Relaxed structures from a DFT study of the reaction O-H* + (O)2Si(OEt)2* → (O)3Si(OEt)* + EtOH (later ligand exchange; following O-H* + Si(OEt)4 → O-Si(OEt)3* + EtOH and then O-H* + O-Si(OEt)3* → (O)2Si(OEt)2* + EtOH; the grafted Si is bonded to two O of the surface) on hydroxylated α-Al2O3(0001), with 15.3 bridging OH per nm²

They can include metastable forms, forms that only their symmetry keeps from distorting, and reference structures, such as a clean host or a free molecule. Many lattices were held, and may come from another functional. Learned potentials proposed many of the starting structures, and made any amorphous part.

A slab (49 Al, 4 C, 29 H, 86 O and 1 Si atoms), relaxed in r2SCAN+rVV10 with the first 35 atoms held:
169
Lattice="12.5758 0 0 -6.2879 10.891 0 0 0 25" pbc="T T F"
Al 0.001 0 6
Al 8.085 1.556 6
Al 3.594 3.112 6
Al -0.897 4.668 6
Al 7.187 6.224 6
Al 2.696 7.78 6
Al -1.796 9.335 6
O 11.002 0.59 6.137
O 1.299 1.069 6.137
O 3.871 1.453 6.137
O 6.511 2.146 6.137
O 9.383 2.625 6.137
O -0.621 3.009 6.137
O 2.019 3.702 6.137
O 4.892 4.181 6.137
O 7.464 4.565 6.137
O -2.472 5.258 6.137
O 0.401 5.737 6.137
O 2.972 6.121 6.137
O 5.612 6.814 6.137
O -4.091 7.293 6.137
O -1.519 7.677 6.137
O 1.121 8.369 6.137
O 3.994 8.848 6.137
O 6.565 9.233 6.137
O -3.37 9.925 6.137
O -0.498 10.404 6.137
O 2.074 10.788 6.137
Al 5.39 1.038 7.002
Al 0.899 2.594 7.002
Al 8.984 4.149 7.002
Al 4.492 5.705 7.002
Al 0.001 7.261 7.002
Al -4.49 8.817 7.002
Al 3.594 10.373 7.002
Al 2.695 0.517 7.279
Al 10.776 2.073 7.28
Al 6.291 3.629 7.278
Al 1.797 5.189 7.271
Al -2.696 6.744 7.28
Al 5.392 8.298 7.276
Al 0.898 9.857 7.28
O 4.275 0.069 8.282
O 6.786 0.559 8.279
O 9.596 0.932 8.28
O -0.222 1.625 8.287
O 2.292 2.111 8.27
O 5.107 2.486 8.276
O 7.87 3.177 8.282
O 10.383 3.664 8.285
O 0.604 4.043 8.276
O 3.379 4.732 8.269
O 5.896 5.225 8.275
O 8.705 5.596 8.28
O -1.112 6.29 8.285
O 1.399 6.782 8.286
O 4.217 7.161 8.259
O 6.976 7.845 8.276
O -3.092 8.339 8.275
O -0.283 8.712 8.28
O 2.474 9.406 8.281
O 4.988 9.895 8.277
O -4.777 10.266 8.276
Al 3.597 3.104 9.137
Al 8.082 1.554 9.158
Al -0.91 4.663 9.154
Al 7.2 6.225 9.16
Al 2.714 7.799 9.154
Al -1.8 9.338 9.154
Al 6.286 10.882 9.15
Al 5.385 1.039 9.62
Al 0.88 2.573 9.592
Al 8.972 4.146 9.622
Al 4.533 5.702 9.577
Al -0.013 7.275 9.602
Al -4.497 8.815 9.608
Al 3.586 10.375 9.618
O 2.177 3.598 10.411
O 3.019 6.374 10.39
O 5.801 6.711 10.441
O 8.358 0.119 10.469
O 11.181 0.48 10.472
O 1.1 0.95 10.454
O 3.85 1.68 10.465
O 6.685 2.036 10.475
O 9.204 2.516 10.468
O -0.591 3.244 10.52
O 4.673 4.075 10.455
O 7.455 4.785 10.466
O -2.282 5.146 10.466
O 0.214 5.607 10.463
O 8.295 7.186 10.46
O -1.525 7.904 10.459
O 1.3 8.228 10.488
O 3.794 8.744 10.467
O 6.551 9.45 10.456
O -3.19 9.813 10.462
O -0.683 10.296 10.469
Al 1.878 5.241 11.124
Al 2.682 0.504 11.399
Al 10.789 2.076 11.408
Al 6.262 3.632 11.43
Al -2.712 6.756 11.389
Al 5.37 8.283 11.375
Al 0.908 9.845 11.398
Al 8.065 1.585 11.727
Al 3.545 3.128 11.707
Al -0.928 4.722 11.745
Al 7.151 6.222 11.735
Al -1.818 9.367 11.723
Al 6.24 10.867 11.715
Al 2.629 7.713 11.776
H 0.517 1.917 12.496
O 2.332 2.021 12.519
O 3.047 4.631 12.547
O 6.954 0.432 12.606
O 9.62 1.116 12.575
O -0.374 1.533 12.626
O 5.055 2.681 12.598
O 7.637 3.092 12.618
O -2.035 3.565 12.602
O 6.017 5.107 12.595
H 5.12 5.478 12.626
O 8.702 5.766 12.558
O -1.333 6.252 12.598
O 1.581 6.439 12.575
H -0.584 6.874 12.624
O 4.22 7.291 12.55
O 6.747 7.762 12.608
O -2.959 8.24 12.597
H 7.505 8.374 12.632
O -0.281 8.873 12.577
O 2.26 9.267 12.634
O 5.111 9.758 12.609
O -4.787 10.424 12.561
O -2.245 10.885 12.62
H 4.76 0.649 12.692
H 8.343 3.756 12.681
H 3.05 9.838 12.665
O 0.473 4.368 13.013
H 0.516 3.438 13.279
H -2.6 7.962 13.444
H 5.502 9.454 13.433
H 7.318 0.181 13.458
H 9.756 1.353 13.494
H 2.475 2.089 13.476
H 5.211 3.077 13.461
H -1.772 3.358 13.501
H 8.81 5.988 13.483
H 4.362 7.484 13.479
H -0.148 9.156 13.484
H -4.582 10.659 13.467
Si 1.95 5.134 13.694
H 1.602 7.984 14.395
O 2.205 3.697 14.638
H -0.551 6.833 14.966
O 2.019 6.059 15.059
H 0.835 1.513 15.312
C 1.511 7.364 15.29
C 0.067 7.289 15.746
C 1.564 3.466 15.876
H 0.559 3.92 15.891
H -0.328 8.288 15.965
H 2.445 1.507 16.067
C 1.452 1.969 16.095
H 2.137 7.81 16.074
H 2.129 3.939 16.69
H -0.022 6.684 16.653
H 0.996 1.741 17.062

A slab (49 Al, 4 C, 29 H, 86 O and 1 Si atoms), relaxed in r2SCAN+rVV10 with the first 35 atoms held:
169
Lattice="12.5758 0 0 -6.2879 10.891 0 0 0 25" pbc="T T F"
Al 0.001 0 6
Al 8.085 1.556 6
Al 3.594 3.112 6
Al -0.897 4.668 6
Al 7.187 6.224 6
Al 2.696 7.78 6
Al -1.796 9.335 6
O 11.002 0.59 6.137
O 1.299 1.069 6.137
O 3.871 1.453 6.137
O 6.511 2.146 6.137
O 9.383 2.625 6.137
O -0.621 3.009 6.137
O 2.019 3.702 6.137
O 4.892 4.181 6.137
O 7.464 4.565 6.137
O -2.472 5.258 6.137
O 0.401 5.737 6.137
O 2.972 6.121 6.137
O 5.612 6.814 6.137
O -4.091 7.293 6.137
O -1.519 7.677 6.137
O 1.121 8.369 6.137
O 3.994 8.848 6.137
O 6.565 9.233 6.137
O -3.37 9.925 6.137
O -0.498 10.404 6.137
O 2.074 10.788 6.137
Al 5.39 1.038 7.002
Al 0.899 2.594 7.002
Al 8.984 4.149 7.002
Al 4.492 5.705 7.002
Al 0.001 7.261 7.002
Al -4.49 8.817 7.002
Al 3.594 10.373 7.002
Al 2.694 0.517 7.279
Al 10.776 2.074 7.281
Al 6.292 3.628 7.278
Al 1.796 5.186 7.27
Al -2.694 6.743 7.282
Al 5.394 8.299 7.275
Al 0.897 9.859 7.278
O 4.275 0.07 8.281
O 6.785 0.56 8.278
O 9.593 0.932 8.278
O -0.222 1.622 8.282
O 2.293 2.111 8.27
O 5.108 2.49 8.277
O 7.868 3.179 8.279
O 10.382 3.663 8.285
O 0.605 4.044 8.283
O 3.377 4.732 8.276
O 5.895 5.226 8.278
O 8.706 5.596 8.28
O -1.11 6.29 8.286
O 1.403 6.781 8.286
O 4.217 7.161 8.26
O 6.976 7.844 8.274
O -3.09 8.339 8.274
O -0.282 8.712 8.278
O 2.475 9.409 8.276
O 4.987 9.893 8.275
O -4.776 10.265 8.272
Al 3.6 3.097 9.144
Al 2.714 7.804 9.14
Al 6.286 10.879 9.15
Al 8.079 1.559 9.156
Al -0.918 4.66 9.174
Al 7.205 6.226 9.161
Al -1.801 9.339 9.154
Al 5.385 1.038 9.621
Al 0.873 2.564 9.593
Al 8.975 4.149 9.626
Al 4.544 5.705 9.577
Al -0.016 7.282 9.597
Al -4.494 8.813 9.609
Al 3.585 10.383 9.616
O 1.102 0.947 10.446
O 2.184 3.582 10.415
O 3.029 6.378 10.397
O 5.805 6.719 10.442
O 8.351 0.12 10.465
O 11.177 0.481 10.465
O 3.858 1.682 10.464
O 6.679 2.04 10.472
O 9.195 2.515 10.464
O -0.592 3.24 10.514
O 4.661 4.087 10.476
O 7.452 4.787 10.464
O -2.273 5.132 10.477
O 0.214 5.617 10.457
O 8.301 7.181 10.458
O -1.524 7.902 10.458
O 1.309 8.241 10.471
O 3.798 8.748 10.466
O 6.557 9.455 10.454
O -3.19 9.812 10.46
O -0.685 10.292 10.464
Al 1.865 5.23 11.028
Al 2.684 0.504 11.397
Al 10.77 2.077 11.404
Al 6.262 3.642 11.432
Al -2.7 6.731 11.388
Al 5.39 8.298 11.376
Al 0.9 9.847 11.394
Al 12.539 0.008 11.714
Al 8.049 1.585 11.723
Al 3.541 3.122 11.736
Al 7.159 6.229 11.738
Al 2.664 7.768 11.746
Al -1.823 9.355 11.722
Al -0.875 4.68 11.814
O 2.378 1.989 12.528
O 4.227 7.298 12.547
O 6.931 0.432 12.598
O 9.589 1.105 12.578
O -0.429 1.536 12.609
H 0.357 2.108 12.584
O 5.065 2.697 12.605
O 7.633 3.094 12.616
O -2.051 3.553 12.626
O 2.998 4.6 12.629
O 6.021 5.119 12.6
H 5.13 5.502 12.642
O 8.703 5.757 12.554
O -1.328 6.247 12.6
O 1.565 6.553 12.552
H -0.605 6.898 12.611
O 6.756 7.77 12.608
O -2.963 8.227 12.587
H 7.513 8.383 12.639
O -0.28 8.861 12.569
O 2.257 9.283 12.645
O 5.123 9.77 12.602
O -4.791 10.434 12.574
O -2.235 10.871 12.618
H 4.779 0.623 12.684
H 8.353 3.743 12.688
H 3.021 9.888 12.683
O 0.492 4.296 13.005
H -2.624 7.956 13.444
H 5.524 9.485 13.428
H 7.295 0.19 13.454
H 9.717 1.406 13.478
H 2.495 1.836 13.474
H 5.256 3.076 13.468
H -1.656 3.29 13.463
Si 1.744 5.213 13.467
H 8.829 5.947 13.484
H 4.373 7.528 13.467
H -0.127 9.142 13.473
H -4.635 10.731 13.473
H 0.882 2.821 14.377
O 1.406 2.319 15.025
O 1.974 5.492 15.041
H -0.526 6.55 15.011
H 1.776 7.561 14.995
H 11.603 1.056 15.122
C 1.531 6.713 15.651
H -6.047 10.889 15.846
C 0.045 6.674 15.937
C -0.335 0.916 16
C 0.598 2.101 16.177
H 0.031 3.012 16.409
H -0.274 7.602 16.423
H -0.195 5.84 16.601
H 2.107 6.82 16.574
H 11.612 0.78 16.885
H 1.287 1.927 17.009

A slab (49 Al, 2 C, 23 H, 85 O and 1 Si atoms), relaxed in r2SCAN+rVV10 with the first 35 atoms held:
160
Lattice="12.5758 0 0 -6.2879 10.891 0 0 0 25" pbc="T T F"
Al 0.001 0 6
Al 8.085 1.556 6
Al 3.594 3.112 6
Al -0.897 4.668 6
Al 7.187 6.224 6
Al 2.696 7.78 6
Al -1.796 9.335 6
O 11.002 0.59 6.137
O 1.299 1.069 6.137
O 3.871 1.453 6.137
O 6.511 2.146 6.137
O 9.383 2.625 6.137
O -0.621 3.009 6.137
O 2.019 3.702 6.137
O 4.892 4.181 6.137
O 7.464 4.565 6.137
O -2.472 5.258 6.137
O 0.401 5.737 6.137
O 2.972 6.121 6.137
O 5.612 6.814 6.137
O -4.091 7.293 6.137
O -1.519 7.677 6.137
O 1.121 8.369 6.137
O 3.994 8.848 6.137
O 6.565 9.233 6.137
O -3.37 9.925 6.137
O -0.498 10.404 6.137
O 2.074 10.788 6.137
Al 5.39 1.038 7.002
Al 0.899 2.594 7.002
Al 8.984 4.149 7.002
Al 4.492 5.705 7.002
Al 0.001 7.261 7.002
Al -4.49 8.817 7.002
Al 3.594 10.373 7.002
Al 2.695 0.519 7.281
Al 10.78 2.074 7.28
Al 6.29 3.631 7.278
Al 1.798 5.185 7.275
Al -2.695 6.743 7.279
Al 5.393 8.298 7.279
Al 0.897 9.856 7.277
O 4.274 0.071 8.281
O 6.788 0.558 8.275
O 9.6 0.929 8.275
O -0.215 1.622 8.282
O 2.297 2.118 8.284
O 5.108 2.489 8.277
O 7.873 3.176 8.274
O 10.385 3.67 8.275
O 0.619 4.046 8.282
O 3.377 4.731 8.277
O 5.888 5.227 8.277
O 8.703 5.599 8.274
O -1.115 6.292 8.277
O 1.393 6.784 8.268
O 4.209 7.154 8.271
O 6.97 7.843 8.281
O -3.095 8.34 8.277
O -0.287 8.715 8.277
O 2.481 9.399 8.28
O 4.99 9.892 8.281
O -4.776 10.267 8.279
Al 8.087 1.556 9.148
Al -0.898 4.667 9.147
Al 2.694 7.769 9.125
Al 3.602 3.11 9.156
Al 7.191 6.218 9.153
Al -1.803 9.341 9.153
Al -6.285 10.887 9.16
Al 5.389 1.045 9.611
Al 0.899 2.587 9.611
Al 8.986 4.147 9.607
Al 4.49 5.702 9.599
Al -0.016 7.277 9.596
Al -4.497 8.816 9.614
Al 3.595 10.373 9.608
O 7.472 4.786 10.448
O 2.949 6.34 10.428
O 8.362 0.122 10.454
O 11.188 0.472 10.47
O 1.111 0.961 10.469
O 3.872 1.686 10.47
O 6.7 2.036 10.457
O 9.211 2.516 10.454
O -0.611 3.239 10.466
O 2.208 3.597 10.48
O 4.701 4.079 10.465
O -2.279 5.146 10.461
O 0.207 5.653 10.453
O 5.786 6.698 10.47
O 8.301 7.182 10.461
O -1.526 7.908 10.458
O 1.296 8.267 10.455
O 3.811 8.729 10.468
O 6.558 9.448 10.469
O -3.189 9.818 10.467
O -0.69 10.302 10.462
Al 1.762 5.186 11.321
Al 2.694 0.525 11.394
Al 10.79 2.07 11.39
Al 6.306 3.626 11.403
Al -2.688 6.746 11.388
Al 5.39 8.265 11.412
Al 0.887 9.875 11.382
Al 8.075 1.581 11.712
Al 3.591 3.148 11.736
Al -0.927 4.691 11.718
Al 7.2 6.222 11.723
Al 2.656 7.862 11.662
Al -1.821 9.361 11.725
Al 6.256 10.882 11.734
H 5.218 5.45 12.522
O 8.737 5.755 12.546
O 6.923 0.456 12.581
O 9.609 1.096 12.565
O -0.422 1.523 12.629
O 2.451 2.017 12.607
O 5.117 2.682 12.593
O 7.672 3.087 12.604
O -2.025 3.549 12.613
O 0.627 4.269 12.569
O 6.104 5.087 12.602
O -1.309 6.221 12.617
H -0.582 6.867 12.644
O 6.758 7.74 12.613
O -2.945 8.225 12.6
H 7.494 8.376 12.65
O -0.268 8.862 12.552
O 2.259 9.343 12.605
O 5.114 9.732 12.589
H 3.011 9.962 12.647
O -4.768 10.435 12.57
O -2.22 10.881 12.627
H 4.818 0.612 12.663
H 0.349 2.117 12.666
H 8.396 3.732 12.673
O 3.242 4.68 12.653
O 1.761 6.62 12.705
O 4.147 7.259 12.658
H 7.266 0.203 13.442
H 2.835 1.744 13.445
H 5.332 3.075 13.443
H -1.613 3.265 13.435
H 0.735 4.672 13.434
Si 3.197 6.129 13.356
H -2.584 7.938 13.443
H 9.754 1.382 13.468
H 8.86 5.936 13.478
H -0.074 9.08 13.465
H 5.378 9.412 13.456
H -4.606 10.686 13.48
H 5.934 6.864 14.881
O 3.347 6.029 14.959
H 3.776 8.037 15.301
C 3.97 7.053 15.748
C 5.456 6.799 15.863
H 5.639 5.804 16.277
H 5.914 7.538 16.528
H 3.483 7.026 16.728

A slab (49 Al, 2 C, 23 H, 85 O and 1 Si atoms), relaxed in r2SCAN+rVV10 with the first 35 atoms held:
160
Lattice="12.5758 0 0 -6.2879 10.891 0 0 0 25" pbc="T T F"
Al 0.001 0 6
Al 8.085 1.556 6
Al 3.594 3.112 6
Al -0.897 4.668 6
Al 7.187 6.224 6
Al 2.696 7.78 6
Al -1.796 9.335 6
O 11.002 0.59 6.137
O 1.299 1.069 6.137
O 3.871 1.453 6.137
O 6.511 2.146 6.137
O 9.383 2.625 6.137
O -0.621 3.009 6.137
O 2.019 3.702 6.137
O 4.892 4.181 6.137
O 7.464 4.565 6.137
O -2.472 5.258 6.137
O 0.401 5.737 6.137
O 2.972 6.121 6.137
O 5.612 6.814 6.137
O -4.091 7.293 6.137
O -1.519 7.677 6.137
O 1.121 8.369 6.137
O 3.994 8.848 6.137
O 6.565 9.233 6.137
O -3.37 9.925 6.137
O -0.498 10.404 6.137
O 2.074 10.788 6.137
Al 5.39 1.038 7.002
Al 0.899 2.594 7.002
Al 8.984 4.149 7.002
Al 4.492 5.705 7.002
Al 0.001 7.261 7.002
Al -4.49 8.817 7.002
Al 3.594 10.373 7.002
Al 2.695 0.519 7.281
Al 10.78 2.074 7.28
Al 6.29 3.631 7.278
Al 1.797 5.185 7.275
Al -2.696 6.743 7.278
Al 5.393 8.298 7.279
Al 0.897 9.856 7.277
O 4.274 0.071 8.28
O 6.788 0.558 8.274
O 9.6 0.929 8.275
O -0.214 1.622 8.283
O 2.296 2.118 8.284
O 5.108 2.489 8.278
O 7.873 3.176 8.274
O 10.385 3.67 8.275
O 0.619 4.046 8.282
O 3.376 4.731 8.277
O 5.888 5.227 8.277
O 8.703 5.599 8.274
O -1.115 6.292 8.277
O 1.393 6.784 8.267
O 4.209 7.154 8.271
O 6.97 7.843 8.281
O -3.095 8.34 8.276
O -0.287 8.715 8.277
O 2.481 9.399 8.279
O 4.99 9.892 8.281
O -4.776 10.267 8.279
Al 8.087 1.555 9.148
Al -0.898 4.667 9.147
Al 2.694 7.769 9.123
Al 3.601 3.11 9.157
Al 7.191 6.218 9.155
Al -1.805 9.341 9.152
Al -6.285 10.887 9.16
Al 5.388 1.045 9.611
Al 0.899 2.586 9.611
Al 8.986 4.148 9.608
Al 4.49 5.702 9.6
Al -0.017 7.276 9.595
Al -4.498 8.816 9.615
Al 3.596 10.373 9.607
O 7.472 4.786 10.448
O 2.948 6.339 10.428
O 8.362 0.122 10.452
O 11.188 0.471 10.47
O 1.11 0.96 10.469
O 3.872 1.686 10.47
O 6.7 2.035 10.458
O 9.211 2.516 10.454
O -0.61 3.239 10.467
O 2.208 3.597 10.481
O 4.701 4.079 10.465
O -2.279 5.146 10.461
O 0.207 5.653 10.454
O 5.786 6.697 10.47
O 8.301 7.183 10.462
O -1.526 7.908 10.458
O 1.295 8.266 10.454
O 3.811 8.728 10.465
O 6.558 9.447 10.469
O -3.188 9.818 10.467
O -0.691 10.303 10.461
Al 1.763 5.185 11.323
Al 2.694 0.525 11.396
Al 10.791 2.071 11.39
Al 6.307 3.626 11.404
Al -2.689 6.746 11.388
Al 5.389 8.264 11.412
Al 0.886 9.875 11.378
Al 8.074 1.581 11.712
Al 3.592 3.147 11.737
Al -0.926 4.692 11.718
Al 7.198 6.223 11.726
Al 2.656 7.861 11.659
Al -1.82 9.36 11.724
Al 6.256 10.881 11.735
H 5.218 5.445 12.526
O 8.737 5.755 12.545
O 6.927 0.453 12.584
O 9.61 1.095 12.565
O -0.422 1.523 12.629
O 2.449 2.017 12.606
O 5.118 2.68 12.592
O 7.673 3.087 12.604
O -2.024 3.549 12.613
O 0.627 4.273 12.571
O 6.105 5.085 12.603
O -1.309 6.221 12.618
H -0.585 6.869 12.646
O 6.756 7.741 12.615
O -2.946 8.226 12.6
H 7.493 8.375 12.647
O -0.266 8.862 12.553
O 2.264 9.347 12.595
O 5.112 9.733 12.588
H 3.016 9.967 12.629
O -4.769 10.434 12.568
O -2.22 10.88 12.627
H 4.815 0.614 12.665
H 0.35 2.115 12.666
H 8.396 3.732 12.673
O 3.243 4.681 12.654
O 1.765 6.623 12.711
O 4.15 7.26 12.65
H 7.282 0.194 13.438
H 2.823 1.745 13.449
H 5.333 3.072 13.444
H -1.612 3.265 13.434
H 0.731 4.682 13.434
Si 3.205 6.131 13.355
H -2.59 7.94 13.445
H 9.755 1.379 13.468
H 8.862 5.931 13.478
H -0.081 9.09 13.465
H 5.375 9.411 13.455
H -4.602 10.66 13.484
H 2.836 8.707 14.918
O 3.386 6.036 14.956
H 4.939 7.377 15.224
C 4.007 7.081 15.72
C 3.083 8.267 15.889
H 2.155 7.964 16.38
H 3.563 9.034 16.505
H 4.263 6.638 16.686

A slab (49 Al, 2 C, 23 H, 85 O and 1 Si atoms), relaxed in r2SCAN+rVV10 with the first 35 atoms held:
160
Lattice="12.5758 0 0 -6.2879 10.891 0 0 0 25" pbc="T T F"
Al 0.001 0 6
Al 8.085 1.556 6
Al 3.594 3.112 6
Al -0.897 4.668 6
Al 7.187 6.224 6
Al 2.696 7.78 6
Al -1.796 9.335 6
O 11.002 0.59 6.137
O 1.299 1.069 6.137
O 3.871 1.453 6.137
O 6.511 2.146 6.137
O 9.383 2.625 6.137
O -0.621 3.009 6.137
O 2.019 3.702 6.137
O 4.892 4.181 6.137
O 7.464 4.565 6.137
O -2.472 5.258 6.137
O 0.401 5.737 6.137
O 2.972 6.121 6.137
O 5.612 6.814 6.137
O -4.091 7.293 6.137
O -1.519 7.677 6.137
O 1.121 8.369 6.137
O 3.994 8.848 6.137
O 6.565 9.233 6.137
O -3.37 9.925 6.137
O -0.498 10.404 6.137
O 2.074 10.788 6.137
Al 5.39 1.038 7.002
Al 0.899 2.594 7.002
Al 8.984 4.149 7.002
Al 4.492 5.705 7.002
Al 0.001 7.261 7.002
Al -4.49 8.817 7.002
Al 3.594 10.373 7.002
Al 2.695 0.519 7.281
Al 10.78 2.073 7.28
Al 6.29 3.631 7.277
Al 1.798 5.185 7.275
Al -2.695 6.743 7.279
Al 5.393 8.298 7.278
Al 0.897 9.856 7.276
O 4.274 0.071 8.281
O 6.788 0.558 8.274
O 9.601 0.929 8.275
O -0.214 1.622 8.282
O 2.297 2.118 8.284
O 5.108 2.489 8.277
O 7.873 3.177 8.274
O 10.385 3.671 8.275
O 0.619 4.046 8.282
O 3.377 4.731 8.277
O 5.888 5.227 8.276
O 8.703 5.599 8.274
O -1.115 6.292 8.277
O 1.393 6.784 8.267
O 4.208 7.154 8.271
O 6.97 7.843 8.281
O -3.095 8.34 8.277
O -0.287 8.715 8.277
O 2.481 9.399 8.279
O 4.99 9.892 8.281
O -4.776 10.267 8.28
Al 8.088 1.555 9.148
Al -0.898 4.667 9.147
Al 2.694 7.77 9.124
Al 3.602 3.109 9.157
Al 7.191 6.219 9.153
Al -1.804 9.342 9.153
Al -6.285 10.888 9.161
Al 5.389 1.045 9.611
Al 0.9 2.586 9.612
Al 8.987 4.147 9.607
Al 4.489 5.703 9.598
Al -0.017 7.277 9.595
Al -4.498 8.817 9.615
Al 3.595 10.373 9.608
O 7.472 4.786 10.448
O 2.947 6.34 10.427
O 8.363 0.123 10.452
O 11.188 0.473 10.469
O 1.111 0.961 10.47
O 3.872 1.687 10.469
O 6.702 2.035 10.457
O 9.211 2.517 10.456
O -0.609 3.24 10.467
O 2.209 3.598 10.482
O 4.703 4.079 10.462
O -2.279 5.146 10.462
O 0.207 5.654 10.454
O 5.785 6.697 10.469
O 8.301 7.182 10.461
O -1.527 7.908 10.457
O 1.295 8.267 10.453
O 3.811 8.728 10.464
O 6.557 9.447 10.469
O -3.189 9.818 10.468
O -0.691 10.303 10.462
Al 1.764 5.188 11.321
Al 2.695 0.527 11.395
Al 10.791 2.071 11.391
Al 6.309 3.627 11.398
Al -2.689 6.746 11.388
Al 5.387 8.263 11.413
Al 0.887 9.875 11.38
Al 8.075 1.581 11.713
Al 3.593 3.152 11.737
Al -0.924 4.692 11.719
Al 7.198 6.223 11.723
Al 2.656 7.864 11.661
Al -1.821 9.36 11.725
Al 6.255 10.88 11.736
H 5.208 5.446 12.492
O 8.734 5.754 12.548
O 6.927 0.455 12.586
O 9.61 1.098 12.566
O -0.421 1.523 12.63
O 2.454 2.02 12.609
O 5.121 2.675 12.585
O 7.67 3.09 12.604
O -2.022 3.55 12.614
O 0.633 4.274 12.571
O 6.094 5.089 12.6
O -1.31 6.221 12.618
H -0.585 6.869 12.646
O 6.756 7.74 12.613
O -2.946 8.224 12.601
H 7.491 8.378 12.649
O -0.267 8.862 12.551
O 2.259 9.345 12.598
O 5.108 9.732 12.583
H 3.012 9.961 12.644
O -4.768 10.436 12.569
O -2.219 10.882 12.627
H 4.82 0.61 12.662
H 0.351 2.115 12.667
H 8.394 3.734 12.673
O 3.261 4.691 12.652
O 1.756 6.627 12.713
O 4.147 7.255 12.651
H 7.284 0.186 13.437
H 2.837 1.738 13.444
H 5.358 3.049 13.438
H -1.611 3.265 13.436
H 0.739 4.679 13.435
Si 3.185 6.142 13.363
H -2.582 7.938 13.443
H 9.755 1.379 13.47
H 8.859 5.943 13.478
H -0.07 9.071 13.465
H 5.337 9.417 13.462
H -4.607 10.664 13.485
H 5.862 6.898 14.807
O 3.246 6.088 14.975
H 4.766 4.688 15.212
C 4.384 5.597 15.699
C 5.475 6.64 15.796
H 5.09 7.544 16.276
H 6.302 6.254 16.4
H 4.014 5.315 16.688

A slab (49 Al, 2 C, 23 H, 85 O and 1 Si atoms), relaxed in r2SCAN+rVV10 with the first 35 atoms held:
160
Lattice="12.5758 0 0 -6.2879 10.891 0 0 0 25" pbc="T T F"
Al 0.001 0 6
Al 8.085 1.556 6
Al 3.594 3.112 6
Al -0.897 4.668 6
Al 7.187 6.224 6
Al 2.696 7.78 6
Al -1.796 9.335 6
O 11.002 0.59 6.137
O 1.299 1.069 6.137
O 3.871 1.453 6.137
O 6.511 2.146 6.137
O 9.383 2.625 6.137
O -0.621 3.009 6.137
O 2.019 3.702 6.137
O 4.892 4.181 6.137
O 7.464 4.565 6.137
O -2.472 5.258 6.137
O 0.401 5.737 6.137
O 2.972 6.121 6.137
O 5.612 6.814 6.137
O -4.091 7.293 6.137
O -1.519 7.677 6.137
O 1.121 8.369 6.137
O 3.994 8.848 6.137
O 6.565 9.233 6.137
O -3.37 9.925 6.137
O -0.498 10.404 6.137
O 2.074 10.788 6.137
Al 5.39 1.038 7.002
Al 0.899 2.594 7.002
Al 8.984 4.149 7.002
Al 4.492 5.705 7.002
Al 0.001 7.261 7.002
Al -4.49 8.817 7.002
Al 3.594 10.373 7.002
Al 2.695 0.519 7.282
Al 10.78 2.074 7.28
Al 6.29 3.631 7.278
Al 1.798 5.185 7.275
Al -2.695 6.743 7.279
Al 5.393 8.298 7.279
Al 0.897 9.856 7.277
O 4.274 0.071 8.281
O 6.788 0.558 8.275
O 9.6 0.929 8.275
O -0.215 1.622 8.283
O 2.297 2.118 8.284
O 5.108 2.489 8.277
O 7.872 3.177 8.274
O 10.385 3.67 8.275
O 0.619 4.046 8.282
O 3.376 4.731 8.277
O 5.888 5.227 8.277
O 8.703 5.599 8.275
O -1.115 6.293 8.277
O 1.393 6.784 8.267
O 4.209 7.154 8.271
O 6.97 7.843 8.281
O -3.095 8.34 8.277
O -0.287 8.715 8.277
O 2.481 9.399 8.279
O 4.99 9.892 8.281
O -4.776 10.267 8.279
Al 8.087 1.556 9.148
Al -0.898 4.667 9.147
Al 2.694 7.769 9.124
Al 3.601 3.11 9.157
Al 7.191 6.218 9.155
Al -1.804 9.342 9.153
Al -6.285 10.887 9.16
Al 5.389 1.045 9.611
Al 0.899 2.586 9.611
Al 8.986 4.148 9.608
Al 4.491 5.702 9.6
Al -0.017 7.277 9.596
Al -4.497 8.816 9.615
Al 3.595 10.373 9.607
O 7.472 4.786 10.448
O 2.948 6.339 10.428
O 8.362 0.123 10.453
O 11.188 0.472 10.47
O 1.11 0.96 10.469
O 3.872 1.686 10.47
O 6.7 2.036 10.458
O 9.211 2.516 10.455
O -0.61 3.239 10.467
O 2.208 3.597 10.48
O 4.701 4.079 10.465
O -2.279 5.146 10.461
O 0.207 5.653 10.454
O 5.786 6.698 10.47
O 8.301 7.183 10.462
O -1.526 7.908 10.458
O 1.295 8.267 10.455
O 3.811 8.728 10.466
O 6.558 9.448 10.469
O -3.188 9.818 10.468
O -0.69 10.303 10.462
Al 1.762 5.185 11.322
Al 2.694 0.525 11.396
Al 10.79 2.07 11.39
Al 6.306 3.628 11.404
Al -2.688 6.746 11.389
Al 5.39 8.265 11.412
Al 0.886 9.875 11.38
Al 8.074 1.582 11.712
Al 3.591 3.147 11.736
Al -0.927 4.692 11.718
Al 7.2 6.224 11.727
Al 2.656 7.861 11.659
Al -1.821 9.361 11.724
Al 6.256 10.882 11.735
H 5.222 5.456 12.528
O 8.738 5.755 12.547
O 6.926 0.454 12.585
O 9.608 1.096 12.566
O -0.422 1.523 12.63
O 2.45 2.017 12.606
O 5.117 2.681 12.593
O 7.673 3.088 12.604
O -2.025 3.548 12.614
O 0.627 4.271 12.57
O 6.105 5.087 12.603
O -1.308 6.222 12.618
H -0.583 6.869 12.645
O 6.756 7.742 12.615
O -2.945 8.226 12.6
H 7.492 8.378 12.649
O -0.267 8.863 12.554
O 2.263 9.346 12.598
O 5.111 9.733 12.587
H 3.015 9.966 12.634
O -4.769 10.434 12.57
O -2.219 10.881 12.628
H 4.817 0.613 12.665
H 0.349 2.116 12.666
H 8.396 3.732 12.673
O 3.241 4.68 12.654
O 1.764 6.622 12.71
O 4.149 7.259 12.654
H 7.278 0.197 13.441
H 2.829 1.744 13.447
H 5.331 3.075 13.444
H -1.611 3.264 13.435
H 0.733 4.679 13.434
Si 3.202 6.129 13.355
H -2.59 7.941 13.446
H 9.751 1.387 13.468
H 8.861 5.934 13.479
H -0.083 9.092 13.466
H 5.372 9.413 13.455
H -4.607 10.67 13.484
O 3.378 6.029 14.956
H 2.697 8.675 14.965
H 4.859 7.446 15.245
C 3.945 7.091 15.736
C 2.958 8.223 15.927
H 2.044 7.854 16.4
H 3.39 8.997 16.569
H 4.226 6.646 16.694
